DFT results

r2SCAN+rVV10 predicts that polar o-ZrO$_2$ with 6.25% of the cations replaced by Gd and 1.56% of the O sites left vacant as compensation (polar-phase (001) in-plane lattice, ε$_∥$ = +2%, this phase in its lowest-energy epitaxial orientation, single quasirandom Zr$_{30}$Gd$_2$O$_{63}$ supercell) has an effective coordination number of Gd of 6.9, an average bond length of Gd of 2.338 Å, an effective coordination number of Zr of 6.5, an average bond length of Zr of 2.150 Å, an effective coordination number of O of 3.3 and an average bond length of O of 2.156 Å.